DFT results

[SCAN+rVV10] CaPd3V4O12 [Im-3], Ga substituting for V, 1 in 8 (remark: doubtful: it includes the strain energy of another functional's geometry): substitution energy E_sub = 2.28 eV
[DFT-PBEsol] scheelite-type VYO4, Y-site Te (Te(Y)), 1/4 substitution: substitution energy E_sub = 8.88 eV